Calculated properties

PBEsol+D3 gives CuInSSe [I212121] (remark: doubtful: it includes the strain energy of another functional's geometry) a formation energy of -0.48 eV/atom. PBEsol gives HfZrNb2N4 [P2/m] a formation energy of -1.61 eV/atom. PBE predicts that Pd11Ni2Ga3Al2 [C2/m] has a formation energy of -0.54 eV/atom. LDA predicts that ZrTiN2 [C2/m] (atomic ordering with C2/m symmetry) has a formation energy of -2.21 eV/atom. LAK gives Mg3Hf2O7 [Cmc21] (remark: doubtful: it includes the strain energy of another functional's geometry) a formation energy of -3.39 eV/atom. PBEsol gives HfWSi2 [P4/mmm] (remark: doubtful: it includes the strain energy of another functional's geometry) a formation energy of -0.25 eV/atom. PBEsol gives IrAl2 [Fm-3m] a formation energy of -0.66 eV/atom. PET-OMAD-S (machine-learned potential) predicts that Cd2ZnS2Se [P3m1] has a formation energy of -0.62 eV/atom. PET-OMAD-S (machine-learned potential) predicts that In2Ga3AlP6 [Cm] has a formation energy of -0.14 eV/atom. rSCAN gives SrPbTi2S6 [P4/mmm] (remark: doubtful: it includes the strain energy of another functional's geometry) a formation energy of -1.34 eV/atom. PET-OMat-S (machine-learned potential) predicts that Co2PCl [P3m1] has a formation energy of -0.12 eV/atom. PBEsol gives InAg7S4 [C2/m] a formation energy of -0.01 eV/atom.